Compound  Case  Method  Shortest manganese-ruthenium distance [angstrom]  Manganese solute charge by Bader partitioning [e]  Δδn (normal expansion, relative to clean GB) [angstrom]  Magnetic moment of the Mn solute [μ_B]
hcp Ru Σ7 (21-30)[0001] symmetric tilt GB with Mn at the boundary  solute in place of Ru, solute density per area 1.64 nm⁻²  r2SCAN meta-GGA  2.67  0.82  0.03  3.92